DFT results

When ZrSeS (P3m1, trigonal) is calculated with SCAN, the a is 3.746 Å and the c-axis lattice parameter is 6.176 Å.